Computed values

With r2SCAN+D3(BJ)-ATM, we obtain for the monoclinic YSeO$_3$F(010) surface (P2$_1$/m) (t$_{film}$ = 10.5 Å) an electron affinity of 2.66 eV.

Calculations on the (010) surface of InAl2As3 (Cc) (6.2 Å film) with AM05 yield an electron affinity of 4.55 eV.